Fr₂KYI₆ (No. 225), on the lattice of Fr2KYBr6 / r2SCAN / lowest ω_opt(Γ) (< 0 if imaginary): -30.96 cm^-1 / mean high-frequency relative permittivity: 3.703 / static refractive index n(0) averaged over directions: 1.924 / optical birefringence (extraordinary minus ordinary): 0.000
IrAg₅ (No. 65) / r2SCAN / lowest ω_opt(Γ) (< 0 if imaginary): 95.17 cm^-1
YMg₂SbO₆ (No. 146) / PBEsol / lowest ω_opt(Γ) (< 0 if imaginary): 171.2 cm^-1 / mean high-frequency relative permittivity: 3.874 / static refractive index n(0) averaged over directions: 1.968 / optical birefringence (extraordinary minus ordinary): -0.028
ZnSe (Fm-3m), +3% biaxial strain in the (001) plane, other dimensions held / r2SCAN / lowest ω_opt(Γ) (< 0 if imaginary): -78.50 cm^-1
ordered Rb₀.₅K₀.₅Cl (No. 225) / SOGGA / lowest ω_opt(Γ) (< 0 if imaginary): 95.71 cm^-1 / mean high-frequency relative permittivity: 2.733 / static refractive index n(0) averaged over directions: 1.653 / optical birefringence (extraordinary minus ordinary): 0.000
manganese gallium sulfide (No. 82), -1.5% biaxial strain in the (001) plane / r2SCAN / lowest ω_opt(Γ) (< 0 if imaginary): 104.6 cm^-1
niobium diphosphide (No. 12), +2.4% uniaxial strain along [010] / PBEsol / lowest ω_opt(Γ) (< 0 if imaginary): 160.8 cm^-1
Pb₅Si₃ (No. 38) / HSE06 / lowest ω_opt(Γ) (< 0 if imaginary): -26.85 cm^-1
MgCd₃S₂Se₂ (No. 160) / MACE-MPA-0 (machine-learned potential) / lowest ω_opt(Γ) (< 0 if imaginary): 43.03 cm^-1
TiMn₂O₆ (No. 162) / PBEsol (remark: not the ground state) / lowest ω_opt(Γ) (< 0 if imaginary): 221.4 cm^-1
Mg₂YFe₂ (No. 139) / MACE-MPA-0 (machine-learned potential) / lowest ω_opt(Γ) (< 0 if imaginary): 95.74 cm^-1
β-bismuth tetratitanate, +1% biaxial strain in the (001) plane / r2SCAN / lowest ω_opt(Γ) (< 0 if imaginary): -59.23 cm^-1
dimagnesium silicide (No. 225), +1% uniaxial strain along [111] / PBEsol / lowest ω_opt(Γ) (< 0 if imaginary): 254.5 cm^-1
Sr₂PtCu (No. 160), on the lattice of Sr2NiCu / HSE06 / lowest ω_opt(Γ) (< 0 if imaginary): 78.58 cm^-1
GeBiTe₂Se (No. 5), -1% biaxial strain in the (001) plane / rVV10 / lowest ω_opt(Γ) (< 0 if imaginary): 18.13 cm^-1
Pb₂SrHf₂O₇ (No. 139) / r2SCAN / lowest ω_opt(Γ) (< 0 if imaginary): -101.7 cm^-1
CaPdAl₆ (No. 123), -2.4% biaxial strain in the (001) plane / HISS / lowest ω_opt(Γ) (< 0 if imaginary): 111.5 cm^-1
KNa2ZnH5 (Immm), -0.5% biaxial strain in the (001) plane / r2SCAN+D3(BJ)-ATM / lowest ω_opt(Γ) (< 0 if imaginary): 87.96 cm^-1 / mean high-frequency relative permittivity: 3.831 / static refractive index n(0) averaged over directions: 1.957
Ag₃Ga (No. 221), +1.6% biaxial strain in the (111) plane / LDA / lowest ω_opt(Γ) (< 0 if imaginary): 83.05 cm^-1
In2Ga2S3Se (R3m) / rVV10 / lowest ω_opt(Γ) (< 0 if imaginary): 20.38 cm^-1
Cu₂AlBSe₄ (No. 82) / PBEsol / lowest ω_opt(Γ) (< 0 if imaginary): 65.66 cm^-1 / mean high-frequency relative permittivity: 9.118 / static refractive index n(0) averaged over directions: 3.020
LiTi₂Ir₃ (No. 123) / r2SCAN / lowest ω_opt(Γ) (< 0 if imaginary): 98.27 cm^-1
CsScGeBr₆ (No. 149), +3% shear strain between [11-20] and [0001] / r2SCAN / lowest ω_opt(Γ) (< 0 if imaginary): 21.12 cm^-1 / mean high-frequency relative permittivity: 3.357 / static refractive index n(0) averaged over directions: 1.832
Sc₃Co₂Ga (No. 123) / r2SCAN / lowest ω_opt(Γ) (< 0 if imaginary): 110.5 cm^-1
Ca₂Rh₂Mg (No. 71) / HSE06 / lowest ω_opt(Γ) (< 0 if imaginary): 88.40 cm^-1
SrCaAu₂Al₂ (No. 164) / PBEsol / lowest ω_opt(Γ) (< 0 if imaginary): 60.65 cm^-1
germanium diphosphide (No. 205) / HSE06 / lowest ω_opt(Γ) (< 0 if imaginary): 94.63 cm^-1
ordered NbAs₀.₂₅P₀.₇₅ (No. 5), +0.75% biaxial strain in the (001) plane / PET-OMat-S (machine-learned potential) / lowest ω_opt(Γ) (< 0 if imaginary): 142.9 cm^-1
BaNiAs₂ (No. 63) / PBEsol / lowest ω_opt(Γ) (< 0 if imaginary): 66.49 cm^-1
LaCoNiAs₂ (No. 119) / HSE06 (remark: doubtful) / lowest ω_opt(Γ) (< 0 if imaginary): 97.13 cm^-1
BaMgIn₂Ge (No. 44) / PET-OMat-S (machine-learned potential) / lowest ω_opt(Γ) (< 0 if imaginary): 26.49 cm^-1
YSc₂AlN₄ (No. 160) / PBEsol / lowest ω_opt(Γ) (< 0 if imaginary): 122.2 cm^-1 / mean phonon thermal conductivity κph at a temperature of 300 K: 8.807 W m⁻¹ K⁻¹ / lattice thermal conductivity perpendicular to the c axis at 300 K: 9.178 W m⁻¹ K⁻¹ / c-axis phonon thermal conductivity κph at T = 300 K: 8.066 W m⁻¹ K⁻¹ / mean κ_lat of the monoisotopic crystal at T = 300 K: 8.809 W m⁻¹ K⁻¹